Relaxed structures from a DFT study of interstitial B at the metastable form of the coincidence interface of Si-terminated NiSi2(111) with N-terminated TiN(111)

They can include metastable forms and reference structures, such as a clean host or a free molecule. Learned potentials proposed many of the starting structures, and made any amorphous part.

A slab (BN48Ni36Si72Ti36), relaxed in r2SCAN with the first 45 atoms held:
193
Lattice="9.52 3.2978 0 -7.616 6.5957 0 0 0 37.06" pbc="T T F"
Ti 0.23 1.734 12.432
Ti 2.212 3.739 12.417
Ti -0.53 4.455 12.404
Ti -3.425 4.989 12.533
Ti -6.394 5.539 12.548
Ti -2.58 2.3 12.554
Ti 7.956 2.834 12.62
Ti 5.018 3.283 12.619
Ti 4.136 5.991 12.556
Ti 1.374 6.605 12.563
Ti -1.523 7.114 12.591
Ti -4.482 7.619 12.559
N 1.815 2.122 13.595
N -0.968 2.896 13.588
N 1.079 4.915 13.586
N 6.617 3.94 13.657
N -1.768 5.422 13.721
N 0.097 7.712 13.653
N -2.883 8.163 13.653
N 0.018 0.171 13.757
N -3.869 3.402 13.806
N 3.673 4.339 13.753
N -4.79 5.954 13.805
N 2.978 7.175 13.816
Si -5.063 4.414 14.689
Si 0.92 1.249 14.901
Si -1.271 4.122 14.89
Si 2.285 4.577 14.89
Si 6.45 4.294 15.331
Si 0.495 7.688 15.328
Si -3.096 7.839 15.33
Ni -3.22 3.271 15.869
Ni -4.995 6.576 15.873
Ni 2.54 6.683 15.871
Ni 0.652 3.313 16.087
Ni 8.339 3.252 16.106
Ni 4.474 3.402 16.109
Ni -1.339 6.583 16.13
Si -1.232 2.18 16.622
Si 2.574 2.246 16.631
Si 0.606 5.511 16.635
Si 6.363 2.216 16.683
Si -3.17 5.428 16.709
Si 4.391 5.565 16.71
Si 2.633 8.836 16.715
N 0.004 0.007 6.516
N 4.776 1.659 6.526
N 1.918 2.204 6.501
N -0.951 2.757 6.5
N -3.806 3.308 6.519
N 6.666 3.854 6.528
N 3.822 4.407 6.516
N 0.963 4.966 6.5
N -1.897 5.514 6.512
N -4.75 6.053 6.518
N 2.866 7.162 6.52
N 0.007 7.716 6.527
Ti 1.592 0.562 7.322
Ti -1.262 1.108 7.331
Ti 3.501 2.761 7.33
Ti 0.643 3.31 7.298
Ti -2.212 3.862 7.318
Ti -5.069 4.409 7.335
Ti 5.408 4.957 7.342
Ti 2.549 5.506 7.322
Ti -0.311 6.06 7.326
Ti -3.167 6.612 7.337
Ti 1.592 8.253 7.342
Ti 6.355 2.21 7.362
N 0.315 1.655 8.839
N 2.24 3.852 8.838
N -0.625 4.42 8.835
N -2.549 2.211 8.867
N 7.932 2.769 8.886
N 5.084 3.298 8.885
N -3.481 4.961 8.879
N -6.343 5.509 8.883
N 4.133 6.053 8.883
N 1.288 6.622 8.866
N -1.567 7.162 8.881
N -4.426 7.69 8.865
Ti 0.003 0.01 10.014
Ti 1.913 2.192 9.978
Ti -0.959 2.765 9.974
Ti -3.813 3.312 10.035
Ti 3.82 4.407 10.013
Ti 0.975 4.97 9.973
Ti -1.896 5.514 9.998
Ti -4.751 6.047 10.036
Ti 2.873 7.166 10.043
Ti 6.653 3.863 10.066
Ti 0.024 7.722 10.061
Ti -2.845 8.24 10.06
N 1.581 0.55 11.249
N 0.642 3.308 11.178
N -2.216 3.877 11.239
N 2.562 5.499 11.249
N 6.355 2.213 11.346
N 3.509 2.708 11.268
N -5.07 4.408 11.297
N 8.212 4.427 11.269
N 5.385 4.946 11.3
N -0.27 6.092 11.258
N -3.146 6.6 11.29
N 1.592 8.277 11.3
Si -3.193 3.298 18.176
Si -5.03 6.578 18.18
Si 2.564 6.649 18.178
Si 0.657 3.311 18.302
Si 8.321 3.32 18.314
Si 4.428 3.359 18.316
Si -1.275 6.561 18.329
Ni -1.291 2.23 19.033
Ni 2.571 2.163 19.032
Ni 6.361 2.216 19.013
Ni 0.687 5.54 19.03
Ni -3.179 5.464 19.079
Ni 4.433 5.553 19.082
Ni 2.595 8.811 19.083
Si 0.644 1.123 19.793
Si -1.236 4.419 19.795
Si 2.552 4.393 19.787
Si 6.343 4.42 19.795
Si -3.149 7.681 19.806
Si 0.663 7.723 19.801
Si -5.065 4.416 19.862
Si -1.261 2.221 21.362
Si 2.572 2.184 21.36
Si 6.36 2.214 21.355
Si -3.167 5.49 21.382
Si 0.67 5.524 21.354
Si 4.452 5.533 21.386
Si 2.566 8.805 21.387
Ni 0.646 1.117 22.129
Ni -1.228 4.433 22.129
Ni 2.558 4.383 22.115
Ni 6.353 4.413 22.128
Ni -3.138 7.683 22.145
Ni 0.64 7.717 22.141
Ni -5.072 4.424 22.202
Si -3.144 3.324 22.895
Si 0.65 3.308 22.909
Si 4.462 3.289 22.91
Si 8.262 3.317 22.905
Si 2.539 6.592 22.899
Si -5.059 6.627 22.951
Si -1.242 6.614 22.968
Si 0.665 1.105 24.479
Si -5.065 4.433 24.507
Si -1.241 4.437 24.479
Si 2.556 4.373 24.46
Si 6.365 4.409 24.461
Si -3.132 7.693 24.498
Si 0.648 7.708 24.482
Ni -3.143 3.343 25.183
Ni 0.646 3.294 25.221
Ni 4.473 3.284 25.218
Ni 8.277 3.314 25.215
Ni 2.53 6.572 25.191
Ni -5.046 6.64 25.284
Ni -1.229 6.616 25.326
Si 4.47 5.5 25.919
Si -1.293 2.211 26.011
Si 2.603 8.766 25.998
Si 2.579 2.223 26.101
Si 6.381 2.23 26.1
Si -3.162 5.535 26.104
Si 0.657 5.478 26.093
Si 0.571 3.191 27.51
Si 8.439 3.242 27.518
Si -3.197 3.403 27.545
Si 4.51 3.293 27.62
Si 2.544 6.512 27.561
Si -1.211 6.635 27.735
Si -5.12 6.704 27.803
Ni 4.499 5.503 28.111
Ni 2.643 8.633 28.234
Ni -1.441 2.269 28.276
Ni 2.593 2.342 28.395
Ni 6.472 2.279 28.406
Ni 0.678 5.387 28.395
Ni -3.152 5.574 28.395
Ni 0.513 1.072 28.96
Si -1.312 4.409 29.116
Si 0.729 7.602 29.146
Si 4.505 7.635 29.139
Si -3.112 7.784 29.142
Si 2.702 4.547 29.288
B 7.904 3.8 29.412
Si 6.107 4.563 29.411
Si 0.745 3.175 29.98
Si 1.703 9.299 30.485
Si 4.371 5.68 30.614

A slab (BN48Ni36Si72Ti36), relaxed in r2SCAN with the first 45 atoms held:
193
Lattice="9.52 3.2978 0 -7.616 6.5957 0 0 0 37.06" pbc="T T F"
Ti 0.23 1.734 12.432
Ti 2.212 3.739 12.417
Ti -0.53 4.455 12.404
Ti -3.425 4.989 12.533
Ti -6.394 5.539 12.548
Ti -2.58 2.3 12.554
Ti 7.956 2.834 12.62
Ti 5.018 3.283 12.619
Ti 4.136 5.991 12.556
Ti 1.374 6.605 12.563
Ti -1.523 7.114 12.591
Ti -4.482 7.619 12.559
N 1.815 2.122 13.595
N -0.968 2.896 13.588
N 1.079 4.915 13.586
N 6.617 3.94 13.657
N -1.768 5.422 13.721
N 0.097 7.712 13.653
N -2.883 8.163 13.653
N 0.018 0.171 13.757
N -3.869 3.402 13.806
N 3.673 4.339 13.753
N -4.79 5.954 13.805
N 2.978 7.175 13.816
Si -5.063 4.414 14.689
Si 0.92 1.249 14.901
Si -1.271 4.122 14.89
Si 2.285 4.577 14.89
Si 6.45 4.294 15.331
Si 0.495 7.688 15.328
Si -3.096 7.839 15.33
Ni -3.22 3.271 15.869
Ni -4.995 6.576 15.873
Ni 2.54 6.683 15.871
Ni 0.652 3.313 16.087
Ni 8.339 3.252 16.106
Ni 4.474 3.402 16.109
Ni -1.339 6.583 16.13
Si -1.232 2.18 16.622
Si 2.574 2.246 16.631
Si 0.606 5.511 16.635
Si 6.363 2.216 16.683
Si -3.17 5.428 16.709
Si 4.391 5.565 16.71
Si 2.633 8.836 16.715
B 1.276 6.621 6.134
N 1.003 5.199 6.435
N 2.644 7.093 6.446
N 1.912 2.247 6.483
N -0.937 2.796 6.483
N 6.688 3.828 6.505
N -4.787 6.038 6.496
N 5.675 6.606 6.497
N 0.18 7.569 6.455
N -2.812 8.241 6.505
N 0.001 0.003 6.564
N 3.813 4.417 6.565
N -1.895 5.518 6.561
Ti 0.654 3.381 7.228
Ti 1.595 0.61 7.348
Ti -2.255 3.851 7.344
Ti 4.388 7.689 7.258
Ti -1.223 8.774 7.29
Ti -1.252 1.156 7.352
Ti 3.53 2.739 7.354
Ti 5.438 4.932 7.362
Ti -3.214 6.6 7.355
Ti 2.651 5.425 7.569
Ti -0.444 6.026 7.566
Ti 1.612 8.39 7.585
N 0.318 1.684 8.797
N -2.549 2.213 8.816
N 7.932 2.762 8.849
N 5.105 3.28 8.836
N 2.227 3.857 8.804
N -0.62 4.42 8.806
N -3.509 4.953 8.831
N -6.344 5.506 8.848
N 4.126 6.063 8.842
N -1.563 7.164 8.846
N -4.43 7.692 8.815
N 1.289 6.629 8.939
Ti 1.919 2.221 9.985
Ti -0.953 2.778 9.981
Ti 0.973 4.979 10.037
Ti -1.942 5.502 10.04
Ti -4.764 6.045 10.035
Ti 5.683 6.596 10.034
Ti 0.011 0.05 10.06
Ti 6.664 3.856 10.067
Ti 3.846 4.386 10.056
Ti 2.864 7.172 10.095
Ti 0.032 7.724 10.118
Ti -2.836 8.231 10.061
N 0.64 3.304 11.183
N -2.225 3.874 11.24
N 1.585 0.556 11.252
N 6.351 2.218 11.348
N 3.513 2.7 11.269
N -5.065 4.411 11.3
N 8.206 4.433 11.27
N 5.394 4.946 11.303
N 2.573 5.494 11.262
N -0.278 6.093 11.272
N -3.156 6.601 11.292
N 1.592 8.289 11.314
Si -3.191 3.299 18.177
Si -5.03 6.577 18.18
Si 2.566 6.65 18.179
Si 0.657 3.313 18.302
Si 8.324 3.32 18.314
Si 4.429 3.36 18.317
Si -1.274 6.566 18.331
Ni -1.288 2.23 19.033
Ni 2.569 2.16 19.03
Ni 6.363 2.222 19.014
Ni 0.688 5.545 19.031
Ni -3.178 5.468 19.08
Ni 4.437 5.554 19.084
Ni 2.597 8.811 19.089
Si 0.642 1.123 19.798
Si -1.236 4.42 19.792
Si 2.553 4.392 19.778
Si 6.346 4.425 19.802
Si -3.146 7.686 19.805
Si 0.662 7.727 19.806
Si -5.062 4.417 19.865
Si -1.261 2.222 21.364
Si 2.572 2.179 21.358
Si 6.364 2.226 21.357
Si -3.165 5.497 21.385
Si 0.67 5.53 21.354
Si 4.455 5.532 21.388
Si 2.568 8.807 21.394
Ni 0.643 1.117 22.141
Ni -1.228 4.434 22.121
Ni 2.558 4.376 22.096
Ni 6.358 4.423 22.142
Ni -3.13 7.694 22.141
Ni 0.637 7.729 22.148
Ni -5.066 4.422 22.207
Si -3.136 3.331 22.913
Si 0.649 3.313 22.906
Si 4.465 3.298 22.91
Si 8.259 3.325 22.934
Si -5.052 6.633 22.94
Si 2.536 6.586 22.876
Si -1.242 6.612 22.965
Si 2.555 4.374 24.439
Si 0.651 1.112 24.497
Si -5.069 4.436 24.514
Si -1.246 4.432 24.474
Si 6.372 4.424 24.485
Si -3.126 7.708 24.497
Si 0.631 7.725 24.493
Ni 2.511 6.558 25.146
Ni -3.135 3.349 25.208
Ni 0.644 3.307 25.215
Ni 4.475 3.306 25.215
Ni 8.262 3.331 25.263
Ni -1.238 6.606 25.311
Ni -5.037 6.655 25.256
Si 4.454 5.529 25.924
Si 2.564 8.778 25.921
Si -1.282 2.218 26.058
Si 2.579 2.239 26.084
Si 6.381 2.229 26.091
Si -3.17 5.543 26.118
Si 0.645 5.493 26.097
Si 0.603 3.244 27.5
Si 2.482 6.535 27.532
Si -3.18 3.395 27.587
Si 4.505 3.368 27.599
Si -1.248 6.622 27.721
Si -5.11 6.75 27.743
Si 8.354 3.356 27.773
Ni 4.446 5.603 28.116
Ni 2.62 8.652 28.1
Ni -1.373 2.306 28.322
Ni 6.399 2.25 28.366
Ni 2.628 2.404 28.365
Ni 0.646 5.437 28.424
Ni -3.214 5.572 28.417
Ni 0.652 1.065 28.905
Si -1.349 4.456 29.138
Si -3.152 7.796 29.093
Si 6.263 4.5 29.157
Si 0.722 7.729 29.19
Si -5.062 4.401 29.329
Si 2.694 4.565 29.287
Si 0.677 3.128 29.96
Si 2.489 9.071 30.339
Si 4.509 5.555 30.547

A slab (BN48Ni36Si72Ti36), relaxed in r2SCAN with the first 45 atoms held:
193
Lattice="9.52 3.2978 0 -7.616 6.5957 0 0 0 37.06" pbc="T T F"
Ti 0.23 1.734 12.432
Ti 2.212 3.739 12.417
Ti -0.53 4.455 12.404
Ti -3.425 4.989 12.533
Ti -6.394 5.539 12.548
Ti -2.58 2.3 12.554
Ti 7.956 2.834 12.62
Ti 5.018 3.283 12.619
Ti 4.136 5.991 12.556
Ti 1.374 6.605 12.563
Ti -1.523 7.114 12.591
Ti -4.482 7.619 12.559
N 1.815 2.122 13.595
N -0.968 2.896 13.588
N 1.079 4.915 13.586
N 6.617 3.94 13.657
N -1.768 5.422 13.721
N 0.097 7.712 13.653
N -2.883 8.163 13.653
N 0.018 0.171 13.757
N -3.869 3.402 13.806
N 3.673 4.339 13.753
N -4.79 5.954 13.805
N 2.978 7.175 13.816
Si -5.063 4.414 14.689
Si 0.92 1.249 14.901
Si -1.271 4.122 14.89
Si 2.285 4.577 14.89
Si 6.45 4.294 15.331
Si 0.495 7.688 15.328
Si -3.096 7.839 15.33
Ni -3.22 3.271 15.869
Ni -4.995 6.576 15.873
Ni 2.54 6.683 15.871
Ni 0.652 3.313 16.087
Ni 8.339 3.252 16.106
Ni 4.474 3.402 16.109
Ni -1.339 6.583 16.13
Si -1.232 2.18 16.622
Si 2.574 2.246 16.631
Si 0.606 5.511 16.635
Si 6.363 2.216 16.683
Si -3.17 5.428 16.709
Si 4.391 5.565 16.71
Si 2.633 8.836 16.715
N 0.004 0.007 6.516
N 4.776 1.659 6.526
N 1.918 2.204 6.501
N -0.951 2.757 6.5
N -3.806 3.308 6.519
N 6.666 3.854 6.528
N 3.822 4.407 6.516
N 0.964 4.966 6.5
N -1.897 5.514 6.512
N -4.75 6.053 6.518
N 2.866 7.162 6.52
N 0.007 7.716 6.526
Ti 1.592 0.561 7.322
Ti -1.262 1.108 7.331
Ti 3.501 2.761 7.33
Ti 0.643 3.31 7.298
Ti -2.212 3.861 7.318
Ti -5.069 4.409 7.335
Ti 5.408 4.957 7.342
Ti 2.549 5.506 7.322
Ti -0.311 6.06 7.326
Ti -3.167 6.612 7.337
Ti 1.592 8.253 7.342
Ti 6.355 2.21 7.362
N 0.315 1.655 8.839
N 2.24 3.852 8.838
N -0.625 4.42 8.835
N -2.549 2.211 8.867
N 7.933 2.769 8.885
N 5.084 3.298 8.885
N -3.481 4.961 8.879
N -6.343 5.509 8.883
N 4.133 6.053 8.883
N 1.288 6.622 8.866
N -1.567 7.162 8.881
N -4.426 7.69 8.865
Ti 0.004 0.01 10.014
Ti 1.914 2.191 9.978
Ti -0.96 2.765 9.974
Ti -3.813 3.313 10.035
Ti 3.82 4.407 10.012
Ti 0.976 4.97 9.973
Ti -1.896 5.514 9.998
Ti -4.751 6.046 10.036
Ti 2.873 7.166 10.043
Ti 6.653 3.863 10.066
Ti 0.024 7.722 10.061
Ti -2.845 8.239 10.06
N 1.581 0.55 11.249
N 0.642 3.308 11.178
N -2.215 3.877 11.238
N 2.562 5.499 11.249
N 6.355 2.213 11.345
N 3.509 2.708 11.267
N -5.07 4.408 11.297
N 8.212 4.426 11.269
N 5.385 4.945 11.3
N -0.269 6.092 11.258
N -3.146 6.6 11.29
N 1.591 8.277 11.3
Si -3.196 3.302 18.177
Si -5.032 6.578 18.179
Si 2.566 6.647 18.18
Si 0.656 3.314 18.3
Si 8.323 3.319 18.312
Si 4.426 3.357 18.315
Si -1.276 6.557 18.329
Ni -1.296 2.231 19.023
Ni 2.566 2.16 19.032
Ni 6.362 2.212 19.007
Ni 0.689 5.546 19.039
Ni -3.181 5.469 19.092
Ni 4.437 5.549 19.089
Ni 2.597 8.809 19.085
Si 0.635 1.124 19.79
Si -1.235 4.418 19.791
Si 2.552 4.39 19.788
Si 6.347 4.413 19.795
Si -3.149 7.688 19.81
Si 0.664 7.729 19.811
Si -5.065 4.412 19.867
Si 6.364 2.209 21.349
Si -1.276 2.219 21.35
Si 2.564 2.181 21.358
Si -3.169 5.497 21.398
Si 0.672 5.536 21.362
Si 4.455 5.52 21.392
Si 2.567 8.809 21.39
Ni 0.619 1.124 22.121
Ni -1.225 4.432 22.119
Ni 2.555 4.375 22.112
Ni 6.36 4.387 22.128
Ni -5.071 4.412 22.211
Ni -3.134 7.7 22.157
Ni 0.646 7.741 22.158
Si -3.133 3.299 22.869
Si 0.65 3.308 22.922
Si 4.462 3.305 22.935
Si -5.076 6.639 22.907
Si -1.231 6.618 22.948
Si 2.53 6.583 22.901
Si 8.259 3.326 22.972
Si 0.625 1.12 24.483
Si -5.087 4.422 24.512
Si -1.238 4.421 24.466
Si 2.552 4.386 24.459
Si 6.377 4.388 24.484
Si -3.131 7.729 24.505
Si 0.637 7.743 24.514
Ni -3.118 3.283 25.126
Ni 0.646 3.303 25.243
Ni 2.491 6.557 25.177
Ni -5.079 6.684 25.19
Ni 4.468 3.328 25.256
Ni 8.266 3.341 25.331
Ni -1.226 6.617 25.284
Si -3.182 5.503 25.876
Si 4.458 5.553 25.964
Si 2.569 8.785 25.978
Si -1.27 2.221 26.133
Si 6.371 2.228 26.125
Si 2.595 2.252 26.1
Si 0.615 5.489 26.139
Si 0.674 3.238 27.528
Si -3.102 3.34 27.506
Si 2.399 6.529 27.575
Si 4.555 3.462 27.67
Si -1.345 6.597 27.702
Si -5.128 6.87 27.661
Si 8.427 3.357 27.875
Ni -3.405 5.473 28.036
Ni 4.447 5.786 28.167
Ni 2.807 8.625 28.176
Ni 6.423 2.232 28.394
Ni 2.725 2.428 28.407
Ni -1.344 2.37 28.452
Ni 0.547 5.433 28.491
Ni 0.688 1.096 28.94
Si 6.251 4.568 29.196
Si 0.767 7.739 29.213
Si 2.682 4.595 29.276
Si -3.174 7.532 29.259
Si -1.575 4.604 29.374
Si 0.536 3.224 29.939
Si -4.939 4.596 29.973
B -3.182 5.636 30.073
Si 2.467 9.135 30.387
Si 4.499 5.539 30.574

A slab (BN48Ni36Si72Ti36), relaxed in r2SCAN with the first 45 atoms held:
193
Lattice="9.52 3.2978 0 -7.616 6.5957 0 0 0 37.06" pbc="T T F"
Ti 0.23 1.734 12.432
Ti 2.212 3.739 12.417
Ti -0.53 4.455 12.404
Ti -3.425 4.989 12.533
Ti -6.394 5.539 12.548
Ti -2.58 2.3 12.554
Ti 7.956 2.834 12.62
Ti 5.018 3.283 12.619
Ti 4.136 5.991 12.556
Ti 1.374 6.605 12.563
Ti -1.523 7.114 12.591
Ti -4.482 7.619 12.559
N 1.815 2.122 13.595
N -0.968 2.896 13.588
N 1.079 4.915 13.586
N 6.617 3.94 13.657
N -1.768 5.422 13.721
N 0.097 7.712 13.653
N -2.883 8.163 13.653
N 0.018 0.171 13.757
N -3.869 3.402 13.806
N 3.673 4.339 13.753
N -4.79 5.954 13.805
N 2.978 7.175 13.816
Si -5.063 4.414 14.689
Si 0.92 1.249 14.901
Si -1.271 4.122 14.89
Si 2.285 4.577 14.89
Si 6.45 4.294 15.331
Si 0.495 7.688 15.328
Si -3.096 7.839 15.33
Ni -3.22 3.271 15.869
Ni -4.995 6.576 15.873
Ni 2.54 6.683 15.871
Ni 0.652 3.313 16.087
Ni 8.339 3.252 16.106
Ni 4.474 3.402 16.109
Ni -1.339 6.583 16.13
Si -1.232 2.18 16.622
Si 2.574 2.246 16.631
Si 0.606 5.511 16.635
Si 6.363 2.216 16.683
Si -3.17 5.428 16.709
Si 4.391 5.565 16.71
Si 2.633 8.836 16.715
N 0.004 0.007 6.516
N 4.776 1.659 6.526
N 1.918 2.204 6.501
N -0.951 2.757 6.5
N -3.806 3.308 6.519
N 6.666 3.854 6.528
N 3.822 4.407 6.516
N 0.964 4.966 6.5
N -1.897 5.514 6.512
N -4.75 6.053 6.518
N 2.866 7.162 6.52
N 0.007 7.716 6.527
Ti 1.592 0.562 7.322
Ti -1.262 1.108 7.331
Ti 3.501 2.761 7.33
Ti 0.643 3.31 7.298
Ti -2.212 3.861 7.318
Ti -5.069 4.409 7.335
Ti 5.408 4.957 7.342
Ti 2.549 5.506 7.322
Ti -0.311 6.06 7.326
Ti -3.167 6.612 7.337
Ti 1.592 8.253 7.342
Ti 6.355 2.21 7.362
N 0.315 1.655 8.839
N 2.24 3.852 8.838
N -0.625 4.42 8.835
N -2.549 2.211 8.867
N 7.933 2.769 8.886
N 5.084 3.298 8.885
N -3.481 4.96 8.879
N -6.343 5.509 8.883
N 4.133 6.053 8.883
N 1.288 6.622 8.866
N -1.567 7.162 8.881
N -4.426 7.69 8.865
Ti 0.004 0.01 10.014
Ti 1.914 2.192 9.978
Ti -0.959 2.765 9.973
Ti -3.813 3.312 10.034
Ti 3.82 4.407 10.013
Ti 0.976 4.97 9.973
Ti -1.896 5.514 9.998
Ti -4.751 6.046 10.035
Ti 2.873 7.166 10.043
Ti 6.653 3.863 10.066
Ti 0.024 7.722 10.061
Ti -2.845 8.24 10.06
N 1.581 0.55 11.249
N 0.642 3.308 11.178
N -2.215 3.877 11.239
N 2.562 5.499 11.249
N 6.355 2.214 11.346
N 3.509 2.709 11.268
N -5.07 4.408 11.297
N 8.212 4.426 11.269
N 5.385 4.946 11.3
N -0.27 6.092 11.259
N -3.146 6.6 11.29
N 1.592 8.277 11.301
Si -3.196 3.299 18.178
Si -5.03 6.579 18.18
Si 2.564 6.649 18.18
Si 0.652 3.315 18.302
Si 8.32 3.317 18.314
Si 4.425 3.361 18.316
Si -1.274 6.565 18.331
Ni -1.294 2.228 19.025
Ni 2.561 2.165 19.026
Ni 6.356 2.22 19.014
Ni 0.687 5.544 19.034
Ni -3.177 5.469 19.078
Ni 4.433 5.552 19.087
Ni 2.597 8.811 19.08
Si 0.637 1.123 19.792
Si -1.238 4.416 19.79
Si 2.55 4.393 19.785
Si 6.345 4.422 19.802
Si -3.155 7.686 19.8
Si 0.661 7.729 19.8
Si -5.061 4.416 19.86
Si -1.262 2.219 21.357
Si 2.561 2.188 21.356
Si 6.359 2.22 21.358
Si -3.163 5.495 21.384
Si 0.67 5.529 21.36
Si 4.459 5.529 21.39
Si 2.57 8.805 21.384
Ni 0.637 1.116 22.126
Ni -1.227 4.425 22.12
Ni 2.559 4.383 22.111
Ni 6.366 4.415 22.142
Ni -3.15 7.696 22.136
Ni 0.642 7.732 22.134
Ni -5.058 4.42 22.198
Si -3.137 3.322 22.915
Si 0.651 3.304 22.918
Si 4.467 3.301 22.906
Si 8.267 3.322 22.949
Si -5.067 6.627 22.935
Si -1.246 6.616 22.932
Si 2.54 6.6 22.879
Si 0.64 1.114 24.486
Si -5.065 4.425 24.505
Si -1.24 4.422 24.474
Si 2.554 4.385 24.454
Si 6.385 4.412 24.486
Si -3.151 7.708 24.482
Si 0.64 7.728 24.482
Ni -3.13 3.328 25.215
Ni 0.646 3.3 25.235
Ni 4.478 3.301 25.21
Ni 2.526 6.585 25.154
Ni 8.276 3.321 25.289
Ni -5.069 6.636 25.253
Ni -1.25 6.62 25.254
Si 4.455 5.522 25.927
Si -3.162 5.521 26.047
Si 0.653 5.496 26.038
Si 2.55 8.772 26.035
Si -1.253 2.217 26.087
Si 6.383 2.23 26.087
Si 2.57 2.257 26.066
Si 2.524 6.561 27.522
Si 0.638 3.259 27.624
Si -3.139 3.357 27.595
Si 4.545 3.367 27.591
Si -1.237 6.629 27.632
Si -5.039 6.747 27.612
Si 8.38 3.358 27.781
Ni 4.455 5.576 28.123
Ni 2.695 2.405 28.333
Ni -3.156 5.546 28.309
Ni 0.651 5.501 28.304
Ni 2.578 8.641 28.299
Ni -1.319 2.269 28.366
Ni 6.411 2.253 28.37
Ni 0.793 1.065 28.91
Si 0.646 7.669 29.049
Si -1.263 4.451 29.065
Si -3.079 7.757 29.114
Si 6.286 4.479 29.177
Si 2.617 4.576 29.284
Si -4.935 4.288 29.354
B -5.813 6.093 29.696
Si 1.162 2.879 30.324
Si 2.658 1.102 30.582
Si 4.52 5.484 30.568
